At the r2SCAN+D4 level, Cd4SSe4Zn (space group Imm2, orthorhombic) (remark: doubtful) shows an average ε∞ of 6.357 and a static refractive index n(0) averaged over directions of 2.521.
At the r2SCAN+rVV10 level, SSeTe2W2 (space group Cm, monoclinic) shows a hole effective mass (harmonic mean over directions) of 1.038 mₑ, a frequency of the highest optical mode at Γ in the computed cell of 397.9 cm-1 and a mixing energy relative to W2STe3 and W2SSe3 in the P3m1 structure of 11.05 meV per atom.
At the optB86b-vdW level, F5KNaORbTi (space group Imm2, orthorhombic) (remark: doubtful: it includes the strain energy of another functional's geometry) shows a formation energy of -3.20 eV atom⁻¹.
According to DFT-r2SCAN, Br5GaNa4 (space group I4/m, tetragonal) (remark: without LO-TO splitting) has an ω_max(Γ) of 165 cm-1.
According to DFT-r2SCAN, CoCuIn2 (space group P4/mmm, tetragonal) (remark: not the ground state) has a ρ of 9.223 g/cm^3, a mean nearest-neighbour (NN) spacing of 2.727 Å, an a of 3.204 Å, a c of 6.176 Å and an average In-site bond length (12 nearest neighbors) of 2.877 Å.
According to PET-OMat-S (machine-learned potential), Al2As5BGa2 (space group R3m, rhombohedral) has a bulk modulus B0 of 70 GPa.
According to HSE12s, CdGaNi (space group Amm2, orthorhombic) has a theoretical band gap of 0.00 eV.
According to DFT-PBEsol, CdHg3Te4 (space group I-42m) (at 1 GPa) (remark: without LO-TO splitting) has an ω_max(Γ) of 156 cm-1.
According to mBEEF, Br6GeRbSc (space group P312, trigonal) (remark: doubtful) has a me* of 7.19 mₑ.
According to optPBE-vdW, Ca4F4SeTe (space group Cmmm, orthorhombic) (remark: without LO-TO splitting) has an ω_max(Γ) of 367 cm-1.
According to DFT (LDA), AgCaLaMg (space group Imm2, orthorhombic) has a density of states within about 0.4 eV of the Fermi energy of 0.819 states/eV per atom.
At the HSE12 level, CNb2Pb (space group P6_3/mmc, hexagonal) shows a C33 of 245.7 GPa, a C44 of 91.80 GPa, a ν (Hill average) of 0.303, a longitudinal wave speed cL in a polycrystal of 5.138 km/s, a speed of sound (shear waves, polycrystal) of 2.729 km/s and a Debye temperature (elastic) of 358.8 K.
At the rev-vdW-DF2 level, Cd4SSe2Te (space group R3m, rhombohedral) shows a cell volume per atom of 30.4 Å³/atom.
At the PET-OMat-S (machine-learned potential) level, GeN2PV4 (space group P-6m2, hexagonal) shows a VRH shear modulus G of 96.13 GPa, a Young's modulus (Voigt–Reuss–Hill average) of 246.4 GPa, a C11 of 284.4 GPa, a C12 of 122.7 GPa, a C13 of 139.5 GPa and a C33 of 326.3 GPa.
At the DFT-r2SCAN level, NiTi2W (space group Fm-3m, cubic) shows a cell volume per atom of 14.5 Å³/atom.
At the r2SCAN+SOC level, AgCsPo (space group P4/nmm, tetragonal) ((001) in-plane biaxial strain of +1%) shows an E(ε) − E(0) of 0.583 meV per atom and an average in-plane stress (tensile positive) of 0.256 GPa.